{"formula": "TiZrCl2F2", "sg": "P-6m2, no. 187", "case": "SL with (m, n) = (1, 1)", "xc": "DFT (LDA)", "remark": "doubtful", "net moment [μB per atom]": 0.21}
{"formula": "NiCoSi2", "sg": "Pmm2, no. 25", "xc": "DFT (LDA)", "net moment [μB per atom]": 0.00}
{"formula": "NiPtCo", "sg": "P3m1, no. 156", "xc": "DFT-PBEsol", "net moment [μB per atom]": 0.92}
{"formula": "Ni2Pd2Pt2CoMn", "sg": "Pmmm, no. 47", "case": "SL with (m, n) = (1, 1)", "xc": "DFT-r2SCAN", "net moment [μB per atom]": 1.16}